Computed values

Within SevenNet-0 (machine-learned potential), tetragonal KNaTa₂O₆ in P4/mmm is found to have an elastic constant C44 of 76.11 GPa. Zn3SeTe2 in P3m1 was studied in PET-OMat-S (machine-learned potential), where its elastic constant C44 equals 19.09 GPa. rhombohedral NiAg in R3̄m was studied in MACE-MPA-0 (machine-learned potential), where its elastic constant C44 equals 41.12 GPa, its Poisson's ratio (Hill average) equals 0.326, its longitudinal speed of sound in a polycrystal equals 4.433 km/s, its transverse speed of sound in a polycrystal equals 2.254 km/s and its elastic Debye temperature equals 308.2 K. Within SevenNet-0 (machine-learned potential), rhombohedral InGa₅Sb₆ in R3 is found to have an elastic constant C44 of 13.65 GPa, a Poisson's ratio (Hill average) of 0.334, a Vickers hardness (empirical estimate) of 2.204 GPa, a longitudinal speed of sound in a polycrystal of 3.317 km/s, a transverse speed of sound in a polycrystal of 1.657 km/s and an elastic Debye temperature of 176.0 K.